First-principles data

When Li2Pt7Pd7 (Cm) (+1.6% biaxial strain in the (010) plane) is calculated with PET-OMat-S (machine-learned potential), the strain energy is 6.621 meV atom⁻¹ and the mean in-plane stress σ_∥ (positive = tensile) is 4.367 GPa.